According to r²SCAN+rVV10, the ligand transfer F* + Hacac → acac* + HF, which hands acac to a top Si atom (originally bonded to 3 N and 1 F) on β-Si3N4(0001) surface terminated with 6.0 F and 6.0 NH per nm² (cell area 1.50 nm²) has a length of the new O-Si bond in the product of 1.65 Å.